Calculated properties

Task: estimate the LAK with a full core hole on r2SCAN geometries result for an O atom (neighbours Zn at 1.96 Å (which has 4 O), In at 2.10 Å (6 O), Zn at 2.14 Å (4 O), In at 2.20 Å (5 O)) in a-InGaZnO₄ (cooling rate 3 K/ps) (sample 6, generated by quenching, no defect introduced, smeared by 1 eV, energy axis anchored to the peak position measured for ZnO) (remark: such values missed their lab check; a learned potential made the glass).
Answer: O K-edge onset energy (σ = 0.25 Mb) 531.82 eV, center of mass of the O K-edge XAS spectrum between 528 and 548 eV 538.29 eV, position of the 1st of 3 absorption peaks at the O K edge 533.3 eV, absorption peak position E_peak at the O K edge (peak 2 of 3) 537.3 eV and oxygen K-edge NEXAFS peak position (3rd peak out of 3) 544.5 eV